Calculated properties

- tetragonal B2Mo3 (P4/mbm), Al as a dilute alloying solute: r2SCAN solution energy of Al on the B site 1.18 eV, E_sol(Al_B) at the solubility limit 2.20 eV, misfit volume of substitutional aluminum on the boron sublattice 9.4 Å3